barium tritelluride in P-42_1m by evGW0 from r2SCAN → minimum vertical QP gap in eigenvalue-only self-consistent GW with fixed W (evGW0) 1.85 eV